First-principles data

Task: estimate the DFT (PBEsol) result for Y$_{W}$ in WAs$_2$ (#12) (1/12 substitution).
Answer: ΔE$_{sub}$ -1.3 eV

Q: What does hybrid DFT (HSE06) give for neutral Bi$_{i}$ in Bi$_3$Ca$_5$O$_{12}$ (#189) (40 atoms/cell)?
A: The electronic density of states near the Fermi level (within about 0.4 eV) is 0.141 states/eV per atom.

Q: What does hybrid DFT (HSE06) give for MgHgS2 (P1)?
A: The computed largest gap near E$_F$ is 2.046 eV and the computed HOMO-LUMO energy gap ΔE$_{HL}$ is 2.046 eV.

Task: estimate the hybrid DFT (HSE06) result for a neutral Ge vacancy in LaIrGe (P63/mmc) (24-atom cell).
Answer: electronic density of states near the Fermi level (within about 0.4 eV) 0.616 states/eV per atom

Q: What does DFT (PBEsol) give for Al$_2$Mo (001) (#63) (5.5 Å thick)?
A: The electron work function is 4.4 eV.

Task: estimate the DFT (r2SCAN) result for MoO$_2$ (#225).
Answer: largest single-site spin moment (m$_{max}$) 1.458 μB

Task: estimate the hybrid DFT (HSE06) result for SnIn$_2$Ag$_2$ (100) (#127) (12.3 Å thick).
Answer: electron work function 4.1 eV

Q: What does PET-OMAD-S (machine-learned potential) give for IrPTe (#198)?
A: The longitudinal wave velocity of the polycrystalline aggregate is 5.231 km/s, the polycrystalline shear wave velocity is 3.031 km/s and the Debye temperature from elastic constants is 380.0 K.

Q: What does hybrid DFT (HSE06) give for neutral V$_{Ca}$ in Ir$_2$ZrCa (#123) (vs. pure elements, 32 atoms/cell) (remark: doubtful: it includes the strain energy of another functional's geometry)?
A: The energy of formation is 3.1 eV.

Task: estimate the DFT-LDA result for a sheet of CdSn7O8 (Pmm2) (2 layers).
Answer: computed minimum vertical band gap 0.613 eV

Task: estimate the r2SCAN+SOC result for the (110) surface of Mg3Zn2In (P4/mmm) (9.2 Å film) (remark: doubtful: it includes the strain energy of another functional's geometry).
Answer: surface energy γ 0.8 J/m²

Q: What does hybrid DFT (HSE06) give for ZnNb$_4$Si (101) (#124) (7.8 Å thick) (remark: doubtful: it includes the strain energy of another functional's geometry)?
A: The surface energy γ is 2.5 J/m².

Q: What does BEEF-vdW give for Te substituting for Se (site 2 of 2) in Ba4Se2IBr (P2/m) (1 in 8)?
A: The electronic density of states near the Fermi level (within about 0.4 eV) is 0.485 states/eV per atom.

Q: What does MGGAC give for Zn$_{W}$ in α-WO$_3$ (#130) (1/8 substitution) (remark: doubtful: the moment doesn't fit the electron count, so bands are partly filled on this k-mesh)?
A: The M$_{tot}$ per cell is 3.639 μB and the largest single-site spin moment (m$_{max}$) is 0.996 μB.

Q: What does PET-OMat-S (machine-learned potential) give for neutral Mg$_{i}$ in ZnCd$_5$Mg$_2$S$_8$ (#8) (vs. pure elements, 32 atoms/cell)?
A: The energy of formation is 1.6 eV.

Task: estimate the OFR2 result for the (001) surface of AgZn4 (Immm) (13.6 Å film).
Answer: electronic density of states near the Fermi level (within about 0.2 eV) 0.308 states/eV per atom